Q: What does rev-vdW-DF2 give for HF on F-precovered Ru(0001) (9.8 F/nm²) (slab area 1.02 × 10⁻¹⁴ cm² per cell) (remark: this method missed its lab check on clean surfaces; an adsorbed state may be short-lived)?
A: The adsorption energy (negative if bound) is -0.73 eV.

Q: What does RPBE//rev-vdW-DF2 give for the CH3CHCH2/Mo(321) adsorption system (remark: the same calculation in rev-vdW-DF2 missed its lab check)?
A: The adsorption energy (negative if bound) is -0.85 eV and the formation energy (against CH4(g) and H2(g)) is 2.18 eV.

Q: What does RPBE-D3//r²SCAN+rVV10 give for Bi(NMe2)3 adsorbed on hydroxylated α-Al2O3(0001), with 15.3 bridging OH per nm² (0.73 intact molecules per nm²) (remark: not checked against measurements)?
A: The adsorption energy (negative if bound) is -1.25 eV.

Q: What does r²SCAN+rVV10 give for NH on the bare rhodium (111) surface (1.01 intact molecules per nm²) (remark: this method missed its lab check)?
A: The adsorption energy (negative if bound) is -4.66 eV.

Q: What does r²SCAN+rVV10 give for AlMe3 adsorbed on α-cristobalite SiO2(101) with 4.9 Si-H per nm² (coverage 0.61 per nm², intact) (remark: not checked against measurements; counts from the monomer, though the vapour can be largely dimers)?
A: The adsorption energy (negative if bound) is -0.58 eV.

Q: What does rev-vdW-DF2//r²SCAN+rVV10 give for CH3 adsorbed on Si0.5Ge0.5(100)-(2×1), with one H on each dimer atom (coverage 0.82 per nm², intact) (remark: not checked against measurements; one random arrangement of the alloy; at best metastable, as a reacted form is lower in r2SCAN+rVV10; a bond of the surface opens)?
A: The adsorption energy (negative if bound) is -1.36 eV.

Task: estimate the rev-vdW-DF2 result for adsorption structure of AsH3 on unterminated cubic TaN(100), distorted (0.65 intact molecules per nm²) (remark: the same calculation in r2SCAN+rVV10 missed its lab check; the thin slab distorts; the surface is metastable, as it has a lower form; at best metastable, as a reacted form is lower in r2SCAN+rVV10).
Answer: adsorption energy (negative if bound) -0.73 eV

Task: estimate the vdW-DF2 result for SiF2 adsorbed on bare CoSi2(111), ending in a Si-Co-Si trilayer (coverage 0.91 per nm², intact) (remark: not checked against measurements).
Answer: adsorption energy (negative if bound) -1.36 eV

Task: estimate the ωB97M-V//r²SCAN+rVV10 result for SiH4 adsorbed on AlN(0001), with NH2 on three in four of the top Al atoms and NH3 on the rest (coverage 1.00 per nm², intact) (remark: not checked against measurements; the slab has an unscreened polarization field).
Answer: adsorption energy (negative if bound) -0.26 eV

Task: estimate the r²SCAN+rVV10//rev-vdW-DF2 result for SiBr3CH3 adsorbed on Si-terminated hexagonal MoSi2(10-11) (remark: the same calculation in rev-vdW-DF2 missed its lab check).
Answer: adsorption energy (negative if bound) -0.57 eV and formation energy (against CH4(g), SiH4(g), HBr(g) and H2(g)) -2.92 eV

Q: What does rev-vdW-DF2 give for cyclo[CH2CH2CH2CH2CH2]/NbSi2(10-12) adsorption system (Si-terminated surface) (remark: this method missed its lab check)?
A: The adsorption energy (negative if bound) is -0.43 eV and the formation energy (against CH4(g) and H2(g)) is 3.02 eV.

Task: estimate the rev-vdW-DF2 result for Al(acac)(CH3)2 on the Al/Ir-terminated IrAl(110) surface (acac: acetylacetonate) (remark: this method missed its lab check; a bond is so stretched that an adsorbate may be little more than its pieces).
Answer: adsorption energy (negative if bound) -1.91 eV and formation energy (against Al(s), CH4(g), H2O(g) and H2(g)) 2.76 eV

Task: estimate the HSE06-D3//r²SCAN+rVV10 result for SiH(NMe2)3 adsorbed on amorphous HfO2 with 6.7 OH per nm² (0.84 intact molecules per nm²) (remark: not checked against measurements; one small patch, and a learned potential made the glass).
Answer: adsorption energy (negative if bound) -1.42 eV

Q: What does r²SCAN+rVV10//rev-vdW-DF2 give for the IrI3/Ir(111) adsorption system (remark: the same calculation in rev-vdW-DF2 missed its lab check)?
A: The adsorption energy (negative if bound) is -6.66 eV and the formation energy (against Ir(s), HI(g) and H2(g)) is -4.69 eV.

Q: What does r²SCAN+rVV10 give for NH3 on the fully Si–H terminated Si(110) surface (0.80 intact molecules per nm²) (remark: not checked against measurements)?
A: The adsorption energy (negative if bound) is -0.16 eV.

Q: What does rev-vdW-DF2//r²SCAN+rVV10 give for acetic acid adsorbed on fluorinated anatase TiO2(101), with 5.2 terminal F and 5.2 bridging F per nm² (0.86 intact molecules per nm²) (remark: not checked against measurements)?
A: The adsorption energy (negative if bound) is -0.52 eV.

Q: What does HSE06-D3//r²SCAN+rVV10 give for HF adsorbed on a free monolayer of h-BN (coverage 0.74 per nm², intact) (remark: not checked against measurements)?
A: The adsorption energy (negative if bound) is -0.19 eV.

Q: What does r²SCAN+rVV10//rev-vdW-DF2 give for SiH2Br2 on tetragonal WSi2(112) with Si termination (remark: the same calculation in rev-vdW-DF2 missed its lab check)?
A: The adsorption energy (negative if bound) is -0.49 eV and the formation energy (against HBr(g), SiH4(g) and H2(g)) is -2.08 eV.

Q: What does RPBE//rev-vdW-DF2 give for TiCl4 surface species on an Al3Ti(110) slab with aluminum termination (remark: the same calculation in rev-vdW-DF2 missed its lab check)?
A: The adsorption energy (negative if bound) is -1.07 eV and the formation energy (against Ti(s), HCl(g) and H2(g)) is -5.74 eV.

Task: estimate the HSE06-D3//r²SCAN+rVV10 result for OH(ads) on bare monoclinic-phase ZrO2(-111) (0.75 intact molecules per nm²) (remark: not checked against measurements).
Answer: adsorption energy (negative if bound) -1.66 eV

Task: estimate the optB88-vdW//rev-vdW-DF2 result for a cyclo[CH(SiH3)CHCHCHCH] adsorbate on PtSi(011) with Si termination (axes b < a < c) (remark: the same calculation in rev-vdW-DF2 missed its lab check).
Answer: adsorption energy (negative if bound) -2.03 eV and formation energy (against SiH4(g), CH4(g) and H2(g)) 3.94 eV

Task: estimate the RPA@PBEsol//r²SCAN+rVV10 result for TiN(111) with 1 ML NH on the next N sites and adsorbed HfCl4 (1.08 intact molecules per nm²) (remark: not checked against measurements; an idealized termination).
Answer: adsorption energy (negative if bound) -1.37 eV

Q: What does rev-vdW-DF2 give for cyclo[CH(SiH3)CHCHCHCH]/TaSi2(10-12) adsorption system (Si-terminated surface) (remark: this method missed its lab check; an adsorbed state has a lower form, perhaps behind a barrier; some starts fell apart, so it may be short-lived)?
A: The adsorption energy (negative if bound) is -1.15 eV and the formation energy (against SiH4(g), CH4(g) and H2(g)) is 4.84 eV.

Task: estimate the rev-vdW-DF2 result for 1,3-cyclohexadiene adsorbed on Co(0001) (chd: 1,3-cyclohexadiene) (remark: this method missed its lab check).
Answer: adsorption energy (negative if bound) -1.77 eV and formation energy (against CH4(g) and H2(g)) 4.78 eV